## HfSnO4 (Cmmm), +1% uniaxial strain along [010]
MACE-MPA-0 (machine-learned potential) results
total energy per atom referenced to zero strain: 1.371 meV per atom
uniaxial stress (tension positive): 3.426 GPa

## scheelite-type strontium molybdate, uniaxial [001] strain of +3%
PET-MAD-S 1.6 (machine-learned potential) results
total energy per atom referenced to zero strain: 3.087 meV per atom
uniaxial stress (tension positive): 2.287 GPa

## LiFe6Ge4 (R-3m, rhombohedral), +1.5% (0001) biaxial strain, out-of-plane dimension fixed
PBEsol results
remark: doubtful
total energy per atom referenced to zero strain: 6.424 meV per atom

## Ge3Si3N8 (P-6, hexagonal), biaxially strained by -2% in the (0001) plane
PBEsol results
total energy per atom referenced to zero strain: 13.37 meV per atom
average in-plane stress (σ_xx + σ_yy)/2 (tensile > 0): -9.184 GPa

## Ge3Si (R3m, rhombohedral), biaxially strained by +1.2% in the (11-20) plane
PBE results
total energy per atom referenced to zero strain: 3.230 meV per atom
average in-plane stress (σ_xx + σ_yy)/2 (tensile > 0): 1.824 GPa

## La2Se2HI (Pmm2, orthorhombic), biaxially strained by +1% in the (100) plane
PBEsol results
total energy per atom referenced to zero strain: 1.166 meV per atom
average in-plane stress (σ_xx + σ_yy)/2 (tensile > 0): 0.722 GPa

## w-BN (P63mc), -0.8% biaxial strain in the (10-10) plane
PET-OMat-S (machine-learned potential) results
total energy per atom referenced to zero strain: 2.388 meV per atom
average in-plane stress (σ_xx + σ_yy)/2 (tensile > 0): -8.183 GPa

## LaGdB12 (Fm-3m, cubic), uniaxial [110] strain of -1%
MACE-MPA-0 (machine-learned potential) results
total energy per atom referenced to zero strain: 0.607 meV per atom
uniaxial stress (tension positive): -1.903 GPa

## SnSb2Se2Te2, sheet, +3.2% uniaxial strain along a shortest lattice vector
PBE results
total energy per atom referenced to zero strain: 4.784 meV per atom
uniaxial stress as force per unit width (positive for tension): 2.201 N/m

## Hf4ZrSe10, two-dimensional structure, both in-plane lattice constants changed by +1.2%
r²SCAN results
total energy per atom referenced to zero strain: 3.104 meV per atom
mean normal membrane stress (tension positive): 1.032 N/m

## orthorhombic lanthanum lutetium oxide, biaxially strained by +0.8% in the (010) plane
MACE-MPA-0 (machine-learned potential) results
total energy per atom referenced to zero strain: 1.520 meV per atom
average in-plane stress (σ_xx + σ_yy)/2 (tensile > 0): 2.070 GPa

## cubic tungsten(VI) oxide, biaxially strained by -2% in the (110) plane
PET-OMAD-S (machine-learned potential) results
total energy per atom referenced to zero strain: 15.54 meV per atom
average in-plane stress (σ_xx + σ_yy)/2 (tensile > 0): -9.305 GPa